DFT results

* In10AlGaTe12, sheet: PET-OMat-S (machine-learned potential) mixing energy relative to isostructural In5GaTe6 and In5AlTe6 sheets -0.238 meV/atom